DFT results

## Zr3TiS8 (R-3m)
SCAN results
remark: doubtful: it includes the strain energy of another functional's geometry
energy of mixing ΔE_mix (reference states: TiS2 and ZrS2, both in space group Fd-3m): 9.972 meV atom⁻¹